DFT results

Ag3MnCl7 in Cm was studied in r2SCAN+U+rVV10, where its E_form equals -0.8 eV/atom.
Within r²SCAN, In5IrNa in P4/mmm, no. 123 is found to have an E_form of -0.2 eV/atom.
Nb5TaTe12 in C2/m, no. 12 was studied in r2SCAN+rVV10, where its E_form equals -0.5 eV/atom.
Nb2Ta2Ti3 in C2/m, no. 12 was studied in r²SCAN, where its E_form equals 0.1 eV/atom.